Computed values

PBE run on CoNi2TeO6 (R3), neutral Ni-on-Te antisite, 40-atom cell (remark: doubtful) finished: mean outward shift of the defect site's first shell of neighbours = -0.019 Å, largest shift of a host atom = 0.278 Å
PBE run on In2MnFeO6 (P-6m2), neutral V_O center (next to 3 Fe), 30-site supercell (remark: not the ground state) finished: mean outward shift of the defect site's first shell of neighbours = 0.197 Å, largest shift of a host atom = 0.200 Å
PBE run on GaAlP2 (P-4m2), neutral P-on-Al antisite, 32-atom cell finished: mean outward shift of the defect site's first shell of neighbours = 0.052 Å, largest shift of a host atom = 0.052 Å
r2SCAN run on ordered Hf0.75Zr0.25N (P4/mmm), neutral V_Zr center, 32-site supercell finished: mean outward shift of the defect site's first shell of neighbours = 0.046 Å, largest shift of a host atom = 0.080 Å
rVV10 run on SnGeSb4Te8 (C2/m), neutral Te-on-Sb antisite (site 2 of 2), 42-atom cell finished: mean outward shift of the defect site's first shell of neighbours = 0.034 Å, largest shift of a host atom = 0.260 Å
PBE run on ordered Sn0.25Ge0.5Si0.25O2 (Pmmm), neutral V_Ge center (site 2 of 2), 36-site supercell finished: mean outward shift of the defect site's first shell of neighbours = 0.099 Å, largest shift of a host atom = 0.117 Å
r2SCAN run on ilmenite-type manganese metastannate, neutral V_Mn center, 40-site supercell finished: mean outward shift of the defect site's first shell of neighbours = 0.146 Å, largest shift of a host atom = 0.224 Å
PBE run on rock salt lead selenide (Fm-3m), neutral V_Se center, 32-site supercell finished: mean outward shift of the defect site's first shell of neighbours = -0.060 Å, largest shift of a host atom = 0.060 Å
PBE run on TiTa2NbAl12 (Pmmm), neutral Nb_Al center (site 5 of 6), 32-site supercell finished: mean outward shift of the defect site's first shell of neighbours = 0.020 Å, largest shift of a host atom = 0.062 Å
PBEsol run on HfTi2N3 (P-3m1), neutral V_Ti center, 24-site supercell finished: mean outward shift of the defect site's first shell of neighbours = 0.075 Å, largest shift of a host atom = 0.095 Å
PBE+D3(BJ) run on NbMoSe4 (P-6m2), neutral Mo-on-Nb antisite, 24-atom cell finished: mean outward shift of the defect site's first shell of neighbours = -0.037 Å, largest shift of a host atom = 0.066 Å
PBE+D3(BJ) run on ordered ZrS1.5Se0.5 (P-3m1), neutral V_Zr center (site 2 of 3), 36-site supercell finished: mean outward shift of the defect site's first shell of neighbours = -0.249 Å, largest shift of a host atom = 1.044 Å
PBE run on TaSiC2 (P3m1), neutral V_Si center (site 1 of 2), biaxially strained by +1.5% in the (0001) plane (ordered-cell indices), supercell of 32 atoms finished: mean outward shift of the defect site's first shell of neighbours = 0.224 Å, largest shift of a host atom = 0.269 Å
r2SCAN run on TiTaCN (R3m), neutral V_Ti center, 28-site supercell finished: mean outward shift of the defect site's first shell of neighbours = 0.075 Å, largest shift of a host atom = 0.145 Å
PBEsol run on Fe7Ru (Im-3m), neutral V_Fe center (next to 8 Fe), 32-site supercell finished: mean outward shift of the defect site's first shell of neighbours = -0.063 Å, largest shift of a host atom = 0.063 Å
r2SCAN run on Hg2ZnTe3 (P1), neutral V_Te center (site 4 of 6), 24-site supercell finished: mean outward shift of the defect site's first shell of neighbours = -0.460 Å, largest shift of a host atom = 3.211 Å
PBE run on MgCdZn4O6 (Cm), neutral Cd-on-Zn antisite (site 2 of 4), 36-atom cell finished: mean outward shift of the defect site's first shell of neighbours = 0.177 Å, largest shift of a host atom = 0.185 Å
PBE run on Ti2InC (P63/mmc), neutral Ti_In center, 32-site supercell finished: mean outward shift of the defect site's first shell of neighbours = -0.010 Å, largest shift of a host atom = 0.024 Å
PBEsol run on ordered Si0.3Ge0.7 (R3m), neutral Ge_Si center (site 3 of 3), 40-site supercell finished: mean outward shift of the defect site's first shell of neighbours = 0.036 Å, largest shift of a host atom = 0.044 Å
LDA run on cubic tungsten trioxide, neutral V_W center, 32-site supercell finished: mean outward shift of the defect site's first shell of neighbours = 0.014 Å, largest shift of a host atom = 0.014 Å
r2SCAN run on cristobalite-type BAsO4 (I-4), neutral As vacancy, 30-atom cell finished: mean outward shift of the defect site's first shell of neighbours = -0.297 Å, largest shift of a host atom = 1.015 Å
PBEsol run on NaScZn4As4 (P-1), neutral V_Zn center (7-fold site), 30-site supercell finished: mean outward shift of the defect site's first shell of neighbours = -0.127 Å, largest shift of a host atom = 0.241 Å
PBE run on Co4NiAl5 (P4/m), neutral Co vacancy, 30-atom cell finished: mean outward shift of the defect site's first shell of neighbours = -0.079 Å, largest shift of a host atom = 0.092 Å
r2SCAN run on Pt2GeSi (Pmc21), neutral Ge vacancy, 32-atom cell finished: mean outward shift of the defect site's first shell of neighbours = -0.057 Å, largest shift of a host atom = 0.204 Å
PBE run on Zn2GeSiN4 (Pc), neutral N vacancy (site 2 of 4), 32-atom cell finished: mean outward shift of the defect site's first shell of neighbours = -0.038 Å, largest shift of a host atom = 0.168 Å
PBE run on KNiP3O9 (R3), neutral V_O center (site 3 of 3), 28-site supercell finished: mean outward shift of the defect site's first shell of neighbours = -0.181 Å, largest shift of a host atom = 0.188 Å
PBE run on β-Si3N4 (P63/m), neutral N vacancy (site 1 of 2), 42-atom cell finished: mean outward shift of the defect site's first shell of neighbours = -0.080 Å, largest shift of a host atom = 0.080 Å
PBEsol run on Si2CGe (P3m1), neutral V_Ge center, 36-site supercell finished: mean outward shift of the defect site's first shell of neighbours = -0.413 Å, largest shift of a host atom = 0.535 Å
PBEsol run on Ca2AuAs (Immm), neutral V_As center, biaxially strained by -3% in the (110) plane (ordered-cell indices), supercell of 32 atoms finished: mean outward shift of the defect site's first shell of neighbours = -0.035 Å, largest shift of a host atom = 0.131 Å
PBEsol run on ordered Sn0.25Si0.25Ge0.5 (Cm), neutral V_Sn center (site 2 of 3), 36-site supercell finished: mean outward shift of the defect site's first shell of neighbours = -0.686 Å, largest shift of a host atom = 2.051 Å
r2SCAN run on HfGe2Si3N8 (C2), neutral V_Si center (site 1 of 2), 28-site supercell finished: mean outward shift of the defect site's first shell of neighbours = -0.446 Å, largest shift of a host atom = 1.701 Å
PBE run on Au3Cd (Pm-3m), neutral Cd vacancy, 32-atom cell finished: mean outward shift of the defect site's first shell of neighbours = -0.061 Å, largest shift of a host atom = 0.061 Å